Computed values

Li substituting for Cu in Zr5CuSb3 [P63/mcm] (1 in 4) was studied in r²SCAN, where its substitution energy equals 0.94 eV.

Within r2SCAN+rVV10, a selenium-on-tellurium substitution (Se_Te) (site 2 of 2) in rhombohedral RbScTe2 [R3m] (site fraction 1/14) (remark: doubtful: it includes the strain energy of another functional's geometry) is found to have a substitution energy of -0.62 eV.

Within MS-PBEl, a hafnium-on-zirconium substitution (Hf_Zr) (8-fold site) in hexagonal Zr5Ir3 [P6_3/mcm] (site fraction 1/20) (remark: doubtful: it includes the strain energy of another functional's geometry) is found to have a substitution energy of -0.13 eV.

Within r2SCAN+SOC, a sulfur-on-selenium substitution (S_Se) in orthorhombic Ti3NSe [Cmcm] (site fraction 1/6) (remark: doubtful: it includes the strain energy of another functional's geometry) is found to have a substitution energy of -0.79 eV.

Within HSE, Co substituting for Ni (site 1 of 2) in Ti6Ni7Al16 [Fm-3m] (1 in 7) is found to have a substitution energy of 0.58 eV.

Ag substituting for Au (7-fold site) in Au3Sn2Sb2 [C2/m] (1 in 12) was studied in LDA (remark: doubtful: it includes the strain energy of another functional's geometry), where its substitution energy equals 0.48 eV.

Within GGA-PBEsol, Mo substituting for Ti in LaTiAlGe2 [I-4m2] (1 in 5) is found to have a substitution energy of 1.21 eV.

An antimony-on-tin substitution (Sb_Sn) in tetragonal Ta5VSn2 [P-4m2] (site fraction 1/8) was studied in SevenNet-l3i5 (machine-learned potential), where its substitution energy equals -0.48 eV.

Within PET-OMat-S+D3(BJ) (machine-learned potential), a cadmium-on-copper substitution (Cd_Cu) in tetragonal CuHg2BSe4 [I-4] (site fraction 1/5) is found to have a substitution energy of -0.21 eV.

Within r²SCAN, a silicon-on-indium substitution (Si_In) in tetragonal Ag5ZnIn [P4/mmm] (site fraction 1/4) is found to have a substitution energy of 1.07 eV.

A silver-on-platinum substitution (Ag_Pt) in orthorhombic La2PtCu3 [Fmmm] (site fraction 1/6) was studied in SevenNet-0 (machine-learned potential), where its substitution energy equals 1.53 eV.

A selenium-on-sulfur substitution (Se_S) (next to 2 Hg and 2 Zn) in monoclinic MgHg3Zn2S6 [Cm] (site fraction 1/18) was studied in mBEEF (remark: doubtful: it includes the strain energy of another functional's geometry), where its substitution energy equals 0.13 eV.

Ti substituting for Hf in HfNi2ZnAl4 [I4/mmm] (1 in 4) was studied in optB88-vdW (remark: doubtful: it includes the strain energy of another functional's geometry), where its substitution energy equals 0.21 eV.

Within HSE, Pb substituting for As (site 1 of 2) in Hf2As [P31m] (1 in 9) is found to have a substitution energy of 2.94 eV.

Y substituting for Sc (site 1 of 3) in Sc5ZrRh4 [P4/mmm] (1 in 20) was studied in GAM (remark: doubtful: it includes the strain energy of another functional's geometry), where its substitution energy equals 0.54 eV.

Within GGA-PBEsol, a germanium-on-arsenic substitution (Ge_As) in tetragonal InAsS4 [I-4] (site fraction 1/5) is found to have a substitution energy of 0.03 eV.

An antimony-on-tin substitution (Sb_Sn) in cubic K2TaSnO6 [Fm-3m] (site fraction 1/4) was studied in PET-MAD-S 1.6 (machine-learned potential), where its substitution energy equals -1.32 eV.

As substituting for Bi (site 3 of 4) in MgBi4O8 [P1] (1 in 8) was studied in PET-MAD-S 1.6 (machine-learned potential), where its substitution energy equals -2.40 eV.

Within r2SCAN+D3(BJ), Ta substituting for Hf in HfZrTiTe6 [P3m1] (1 in 4) is found to have a substitution energy of 1.93 eV.

A copper-on-platinum substitution (Cu_Pt) in FeSi-type PtAl (site fraction 1/16) was studied in r2SCAN+SOC, where its substitution energy equals 1.33 eV.

A lanthanum-on-barium substitution (La_Ba) in monoclinic BaMgB2O5 [C2] (site fraction 1/6) was studied in optB86b-vdW (remark: doubtful: it includes the strain energy of another functional's geometry), where its substitution energy equals 1.49 eV.

Within HSE, a thallium-on-tin substitution (Tl_Sn) in cubic LiScPdSn [F-43m] (site fraction 1/8) (remark: doubtful: it includes the strain energy of another functional's geometry) is found to have a substitution energy of 1.18 eV.

Within PET-MAD-S 1.6 (machine-learned potential), a tin-on-gallium substitution (Sn_Ga) in cubic HfFeCoGa [F-43m] (site fraction 1/8) is found to have a substitution energy of 0.82 eV.

As substituting for Si (10-fold site) in MoSi2 [Pnma] (1 in 16) was studied in LDA, where its substitution energy equals 0.63 eV.

A titanium-on-molybdenum substitution (Ti_Mo) in rhombohedral V7Mo [R-3m] (site fraction 1/4) was studied in r²SCAN, where its substitution energy equals 0.50 eV.

Within LDA, a gold-on-palladium substitution (Au_Pd) (12-fold site) in monoclinic SrPd3P [C2/m] (site fraction 1/18) (remark: doubtful: it includes the strain energy of another functional's geometry) is found to have a substitution energy of 0.43 eV.

Within PBEsol+D3(BJ), a lead-on-tin substitution (Pb_Sn) in orthorhombic Na2SnBr4 [Cmmm] (site fraction 1/4) (remark: doubtful: it includes the strain energy of another functional's geometry) is found to have a substitution energy of -0.26 eV.

A hafnium-on-niobium substitution (Hf_Nb) in tetragonal Nb4Mo5 [I4/mmm] (site fraction 1/12) was studied in GGA-PBEsol, where its substitution energy equals 0.24 eV.

A cobalt-on-palladium substitution (Co_Pd) (site 2 of 2) in tetragonal VPd3Au12 [P4/mmm] (site fraction 1/6) was studied in GGA-PBEsol, where its substitution energy equals 1.45 eV.

Within GGA-PBEsol, a lithium-on-zinc substitution (Li_Zn) in hexagonal LaZnSi [P6_3/mmc] (site fraction 1/12) is found to have a substitution energy of 0.64 eV.

Lu substituting for Ta in Ba2LaTaO6 [R-3] (1 in 4) was studied in GGA-PBEsol (remark: doubtful), where its substitution energy equals 4.04 eV.

A tellurium-on-calcium substitution (Te_Ca) in CaGeO3 perovskite [Pnma] (site fraction 1/8) was studied in GGA-PBEsol, where its substitution energy equals 8.03 eV.